Calculations on BaHfSb₂ (#166) (using the BaHfAs₂ cell parameters) with v2-sregTM yield an average DOS within approximately ±0.2 eV of the Fermi level of 0.219 states/eV per atom and an average band velocity magnitude at EF of 6.784 10⁵ m/s.